First-principles data

At the r2SCAN meta-GGA level, KTlH2Cl4 (space group I422) shows an average Bader volume per K atom of 21.7 Å³, an average Bader volume per Tl atom of 30.8 Å³, an average Bader volume per H atom of 2.8 Å³ and an average Bader volume per Cl atom of 33.8 Å³.
According to r2SCAN meta-GGA, SrAu2ZnAl (space group I-4m2) has an average Bader volume per Sr atom of 19.0 Å³, an average Bader volume per Au atom of 31.2 Å³, an average Bader volume per Zn atom of 15.5 Å³ and an average Bader volume per Al atom of 10.3 Å³.
According to r2SCAN meta-GGA, TiVFeRu (space group P4mm) has an average Bader volume per Ti atom of 9.5 Å³, an average Bader volume per V atom of 10.1 Å³, an average Bader volume per Fe atom of 15.1 Å³ and an average Bader volume per Ru atom of 18.8 Å³.
According to r2SCAN meta-GGA, Cs3Cr2O8H (space group C2/m) has an average Bader volume per Cs atom of 34.6 Å³, an average Bader volume per Cr atom of 7.3 Å³, an average Bader volume per O atom of 18.1 Å³ and an average Bader volume per H atom of 1.2 Å³.
According to r2SCAN meta-GGA, HfTaMn2Ir2Al2 (space group P-4m2) has an average Bader volume per Hf atom of 12.9 Å³, an average Bader volume per Ta atom of 13.9 Å³, an average Bader volume per Mn atom of 13.3 Å³, an average Bader volume per Ir atom of 26.9 Å³ and an average Bader volume per Al atom of 7.6 Å³.
At the r2SCAN meta-GGA level, Bi6CrO12 (space group R-3) shows an average Bader volume per Bi atom of 18.2 Å³, an average Bader volume per Cr atom of 6.3 Å³ and an average Bader volume per O atom of 13.6 Å³.
According to r2SCAN meta-GGA, Zr5In3Se (space group P63/mcm) has an average Bader volume per Zr atom of 17.6 Å³, an average Bader volume per In atom of 29.2 Å³ and an average Bader volume per Se atom of 22.2 Å³.
According to r2SCAN meta-GGA, CaScAgSn (space group F-43m) has an average Bader volume per Ca atom of 13.7 Å³, an average Bader volume per Sc atom of 13.9 Å³, an average Bader volume per Ag atom of 29.0 Å³ and an average Bader volume per Sn atom of 37.5 Å³.
At the r2SCAN meta-GGA level, EuSc2Se4 (space group Pnma) shows an average Bader volume per Eu atom of 20.2 Å³, an average Bader volume per Sc atom of 10.8 Å³ and an average Bader volume per Se atom of 32.1 Å³.
According to r²SCAN+U, LiAc3Co2O9 (space group P-3m1) has an average Bader volume per Li atom of 2.7 Å³, an average Bader volume per Co atom of 6.5 Å³, an average Bader volume per Ac atom of 19.2 Å³ and an average Bader volume per O atom of 11.4 Å³.
At the r²SCAN+rVV10 level, ordered Ga0.5Al0.5Se (space group C2/c) shows an average Bader volume per Ga atom of 25.4 Å³, an average Bader volume per Al atom of 6.2 Å³ and an average Bader volume per Se atom of 36.9 Å³.
According to r²SCAN+rVV10, Rb3Pa2USe6 (space group C2/m) has an average Bader volume per Rb atom of 27.8 Å³, an average Bader volume per Pa atom of 22.8 Å³, an average Bader volume per U atom of 23.1 Å³ and an average Bader volume per Se atom of 35.9 Å³.